crystal & system & theory & remark & result \\
\hline
RhCl(CO)$_{2}$ on CO-precovered Rh(111) (7.9 CO/nm²) & 1.01 nm² cell & rev-vdW-DF2 & this method missed its lab check on clean surfaces; an adsorbed state may be short-lived & E$_{ads}$ (negative if bound) -2.25 eV; change in adsorbate binding energy from the clean surface (positive = weakened, negative = strengthened) 1.32 eV \\
aniline adsorbed on hydroxylated bixbyite In2O3(111), with 3.4 bridging OH per nm² & coverage 0.56 per nm², intact & r²SCAN+rVV10 & not checked against measurements; a bond of the surface opens & adsorption energy E$_{ads}$ (negative = exothermic) -1.66 eV \\
CF2 adsorbed on Si(100)-(2×1), with one Cl on each dimer atom & coverage 0.85 per nm², intact & CCSD(T)-corrected RPA+rSE//r²SCAN+rVV10 & not checked against measurements; at best metastable, as a reacted form is lower in r2SCAN+rVV10 & adsorption energy E$_{ads}$ (negative = exothermic) -0.12 eV \\
Co(CH$_{2}$CHCH$_{2}$)(CO)$_{3}$ adsorbed on the Si-terminated CoSi$_{2}$(111) surface & - & rev-vdW-DF2 & this method missed its lab check; an adsorbed state has a lower form, perhaps behind a barrier & E$_{ads}$ (negative if bound) -0.56 eV; formation energy referenced to solid Co and gas-phase CH$_{4}$, H$_{2}$O and H$_{2}$ 8.49 eV \\
acetic acid adsorbed on amorphous Al2O3 with 7.2 OH per nm² & coverage 0.90 per nm², intact & RPA+rSE@PBEsol//r²SCAN+rVV10 & not checked against measurements; one small patch, and a learned potential made the glass; the surface is metastable, as it has a lower form & adsorption energy E$_{ads}$ (negative = exothermic) -1.33 eV \\
SiBr$_{4}$ adsorbed on a bare anatase TiO$_{2}$(101) slab & coverage 0.86 per nm², intact & ωB97M-V//r²SCAN+rVV10 & not checked against measurements; at best metastable, as a reacted form is lower in r2SCAN+rVV10 & adsorption energy E$_{ads}$ (negative = exothermic) -1.11 eV \\
Mo(NtBu)2(NMe2)2 adsorbed on amorphous SiO2 with 4.1 F per nm² & coverage 0.69 per nm², intact & ωB97M-V//r²SCAN+rVV10 & not checked against measurements; one small patch, and a learned potential made the glass; the surface is metastable, as it has a lower form & adsorption energy E$_{ads}$ (negative = exothermic) -1.08 eV \\
bis(bis(trimethylsilyl)amido)germanium adsorbed on bare Cu(111) & coverage 0.67 per nm², intact & r²SCAN+rVV10 & this method missed its lab check & adsorption energy E$_{ads}$ (negative = exothermic) -2.18 eV \\
ZnEt2 adsorbed on bare NiSi(010), in the setting Pnma, whose b is the shortest axis & coverage 0.44 per nm², intact & r²SCAN+rVV10 & not checked against measurements; the thin slab distorts; the surface is metastable, as it has a lower form; at best metastable, as a reacted form is lower in r2SCAN+rVV10 & adsorption energy E$_{ads}$ (negative = exothermic) -1.47 eV \\
TiCl4 adsorbed on fluorinated monoclinic HfO2(001), with 7.6 bridging F per nm² & coverage 0.95 per nm², intact & RPA+rSE@PBEsol//r²SCAN+rVV10 & not checked against measurements; one of several forms of this termination; the surface is metastable, as it has a lower form & adsorption energy E$_{ads}$ (negative = exothermic) -2.21 eV \\
O$_{2}$ on defective single-layer MoS$_{2}$ (unsupported), with 1 in 16 S sites of the top S layer vacant & coverage 0.72 per nm², intact & rev-vdW-DF2//r²SCAN+rVV10 & not checked against measurements & adsorption energy E$_{ads}$ (negative = exothermic) -2.25 eV \\
CH2F2 adsorbed on β-Si3N4(0001) with 6.0 NH2 and 6.0 NH per nm² & coverage 0.67 per nm², intact & HSE06-D3//r²SCAN+rVV10 & not checked against measurements & adsorption energy E$_{ads}$ (negative = exothermic) -0.33 eV \\
CH3NC(CH3)NCH2 adsorbed on Co(0001) & - & RPBE//rev-vdW-DF2 & the same calculation in rev-vdW-DF2 missed its lab check & E$_{ads}$ (negative if bound) -0.88 eV; formation energy E$_{f}$ with respect to gaseous CH$_{4}$, NH$_{3}$ and H$_{2}$ 5.90 eV \\
SiMe3(OMe) adsorbed on hydroxylated monoclinic ZrO2(-111), with 4.5 bridging OH per nm² & coverage 0.75 per nm², intact & r²SCAN+rVV10 & not checked against measurements; a bond of the surface opens & adsorption energy E$_{ads}$ (negative = exothermic) -1.06 eV \\
atomic F adsorbed on bare 4H-SiC(11-20) & coverage 0.93 per nm² & HSE06-D3//r²SCAN+rVV10 & the same calculation in r2SCAN+rVV10 missed its lab check & adsorption energy E$_{ads}$ (negative = exothermic) -5.21 eV; adsorption energy relative to ½ F$_{2}$ -4.44 eV \\
atomic H adsorbed on GaN(10-10), with one F on each top Ga and one H on each top N & coverage 1.01 per nm² & r²SCAN+rVV10 & not checked against measurements; a self-trapped state could be lower; the gap nearly closes, so it's sensitive to the cell and method & adsorption energy E$_{ads}$ (negative = exothermic) -0.52 eV; adsorption energy relative to ½ H$_{2}$ 1.82 eV \\